formula; space group; case; functional; result
niobium diselenide (NbSe2); P63/mmc, #194; neutral Nb vacancy defect (Vac_{Nb}), Nb-rich case, periodic cell with 24 atoms; PBE+D3(BJ); formation enthalpy 4.4 eV
La6In2CO; P4/mmm; -; DFT (PBE); formation energy from the elements -0.9 eV atom⁻¹